[DFT (r2SCAN)] oxygen vacancy near the a-SiO2/a-InGaZnO4 interface (model 2), 2.3 Å from interface 1 in a-InGaZnO4, coordinated by 1 Ga, 1 In and 1 Zn (remark: one site in one model; a metastable level in HSE06; the glass itself may hold the carrier; includes a wider rearrangement of the stack; the same calculation in HSE06 missed its lab check): (+1/0) charge transition level above the VBM of amorphous InGaZnO4 = 1.23 eV
[HISS] an O vacancy with added N near the interface of amorphous Al2O3 on amorphous InGaZnO4, 1.4 Å into the amorphous Al2O3 from interface 2 (remark: one site in one model; the glass itself may hold the carrier; the same calculation in HSE06 missed its lab check): (0/-1) charge transition level above the VBM of amorphous InGaZnO4 = 2.90 eV